When tetragonal BaLi2GeO4 (space group I-42m) is calculated with r²SCAN, the volume is 13.0 Å^3/atom.